DFT results

| formula | symmetry | case | theory | remark | result |
|---|---|---|---|---|---|
| Al4GaIn3P8 | P3m1 | Ge substituting for Al (site 2 of 4), 1 of 12 replaced | mBEEF | doubtful | M_tot per cell 0.250 μ_B; maximum local spin moment 0.037 μ_B |
| PdAu6Cu | P4/mmm | neutral Cu-on-Pd antisite, 32-atom cell, from the pure elements | DFT-r2SCAN | - | defect formation enthalpy ΔHf 0.36 eV |